crystal, symmetry, theory, mean LO phonon frequency ω_LO [meV]
ZnCu2Sr2O2Se2, I4/mmm, r²SCAN, 33
Ba2CaSnSe4, P2/m, r2SCAN+rVV10 and r2SCAN, 17
Ga2Se2S, Cc, r²SCAN, 28
La2ZnO4, Pnma, r²SCAN, 58